Q: What does optB86b-vdW give for orthorhombic ordered Ti₀.₂₅Hf₀.₂₅Zr₀.₅ in Cmmm?
A: The E_form is 0.09 eV/atom.